First-principles data

electron-attachment-induced cleavage of vapor-phase GaF2Cl into neutral GaF2 and the atomic chlorine anion by PBE0-D3(BJ)//ωB97X-D3(BJ) (remark: not checked against measurements) => thermochemical threshold Eth(0 K) 0.53 eV
the gas-phase dissociative ionization e⁻ + Sb(SiH3)3 → Sb(SiH3)2⁺ + SiH3 + 2 e⁻ by B2GP-PLYP-D3(BJ)//ωB97X-D3(BJ) (remark: not checked against measurements) => thermochemical threshold Eth(0 K) 10.50 eV
SiCl⁻ formation through loss of neutral SiCl3 in DEA to gaseous Si(SiCl3)Cl by ωB97M-V//ωB97X-D3(BJ) (remark: not checked against measurements) => thermochemical threshold Eth(0 K) 1.50 eV
dissociative electron attachment to gas-phase TaH2Cl yielding TaH2⁻ + Cl by B2GP-PLYP-D3(BJ)//ωB97X-D3(BJ) (remark: not checked against measurements; a ground state's spin is unsure; spin-contaminated) => thermochemical threshold Eth(0 K) 4.49 eV
electron-attachment-induced cleavage of vapor-phase MoF3 into neutral MoF2 and the atomic fluorine anion by ωB97M-V//ωB97X-D3(BJ) (remark: not checked against measurements) => thermochemical threshold Eth(0 K) 2.11 eV
gas-phase EI fragmentation SiH2F2 + e⁻ → [SiHF2]⁺ + H + 2e⁻ by r2SCAN-D4//ωB97X-D3(BJ) (remark: not checked against measurements) => thermochemical threshold Eth(0 K) 12.41 eV
the gas-phase dissociative electron attachment e⁻ + InMe(nPr) → In(nPr)⁻ + CH3 by ωB97M-V//ωB97X-D3(BJ) (remark: not checked against measurements) => thermochemical threshold Eth(0 K) 1.02 eV
process TiCl(g) + e⁻ → Ti(g) + Cl⁺(g) + 2e⁻ by PBE0-D3(BJ)//ωB97X-D3(BJ) (remark: not checked against measurements; a ground state's spin is unsure) => thermochemical threshold Eth(0 K) 17.68 eV